Calculated properties

At the rSCAN level, YTiO (space group No. 129) (remark: doubtful: it includes the strain energy of another functional's geometry) shows an enthalpy of formation of -2.10 eV/atom.
At the RPA@r2SCAN level, ordered Ga₀.₅Al₀.₅BN₂ (space group No. 8) shows an enthalpy of formation of -0.93 eV/atom.
According to DFT-PBEsol, Y₂PbSnO₆ (space group No. 148) has an enthalpy of formation of -2.46 eV/atom.
At the r2SCAN+rVV10 level, SrCaSn2O6 (space group Pmc21) (remark: doubtful: it includes the strain energy of another functional's geometry) shows an enthalpy of formation of -2.57 eV/atom.
At the DFT-PBEsol level, La₄Rh₄PbSi₃ (space group No. 107) shows an enthalpy of formation of -0.82 eV/atom.
According to PET-OMat-S+D3(BJ) (machine-learned potential), Sr₆SbAs₂Br₃ (space group No. 12) has an enthalpy of formation of -1.66 eV/atom.
At the DFT (LDA) level, Ga3AlN3As (space group Pm) (remark: doubtful: it includes the strain energy of another functional's geometry) shows an enthalpy of formation of -0.61 eV/atom.
According to DFT-PBEsol, LaAu₃Ge (space group No. 8) has an enthalpy of formation of -0.58 eV/atom.
At the r2SCAN+SOC level, ZrAsSe (space group No. 71) shows an enthalpy of formation of -1.29 eV/atom.
According to revTPSS, Hf₂Zr₂CN₃ (space group No. 99) has an enthalpy of formation of -1.69 eV/atom.
According to RPA@r2SCAN, Hf2ZrTaN4 (space group P3m1) has an enthalpy of formation of -1.60 eV/atom.
At the DFT (LDA) level, AgCuSn (space group No. 139) shows an enthalpy of formation of 0.02 eV/atom.
According to r2SCAN+D3(BJ)-ATM, Ga₃GeCN₃ (space group No. 6) has an enthalpy of formation of -0.41 eV/atom.
According to vdW-DF-cx, Ru₃Mo₃N₄ (space group No. 99) (remark: doubtful: it includes the strain energy of another functional's geometry) has an enthalpy of formation of -0.06 eV/atom.
At the r2SCAN+D3(BJ) level, AlAsSiS (space group P3m1) shows an enthalpy of formation of -0.58 eV/atom.
According to DFT-r2SCAN, BaEu₄La (space group No. 123) has an enthalpy of formation of 0.03 eV/atom.
At the revTPSS level, Ga₂Al₄N₃As₃ (space group No. 25) (remark: doubtful: it includes the strain energy of another functional's geometry) shows an enthalpy of formation of -0.52 eV/atom.
According to r2SCAN+D3(BJ), Pd2Si (space group Immm) has an enthalpy of formation of -0.54 eV/atom. In the lab, Pd2Si (P-62m) shows a formation enthalpy of -240.2 kJ/mol.
At the DFT-PBEsol level, In₃Al₄SbAs₆ (space group No. 8) shows an enthalpy of formation of -0.28 eV/atom.
According to DFT-HSE06, Ir5Al3 (space group Cmmm) has an enthalpy of formation of -0.74 eV/atom.
At the PET-OMat-S (machine-learned potential) level, Mg₂Ni₃Si (space group No. 166) shows an enthalpy of formation of -0.46 eV/atom.
At the DFT-HSE06 level, ordered Mg₀.₇₅Cd₀.₂₅O (space group No. 129) shows an enthalpy of formation of -2.30 eV/atom.
At the DFT-PBEsol level, GaAl₂N₂As (space group No. 119) shows an enthalpy of formation of -0.54 eV/atom.
According to TM, sodalite-type tetracalcium trialuminate has an enthalpy of formation of -3.05 eV/atom.